First-principles data

Compound, Symmetry, Functional, Result
KRhO₂, R3m, revTPSS, energy of formation -1.03 eV/atom
TeP₂O₆F₂, P3̄, r2SCAN+D3(BJ), volume 14.2 Å³/atom
Rb₂ZrClI₃Br₂, Cm, optB86b-vdW, energy of formation -1.81 eV/atom
Ta2Nb3, Fmmm, HSEsol, lowest optical phonon at the zone centre (negative if imaginary) 52.51 cm⁻¹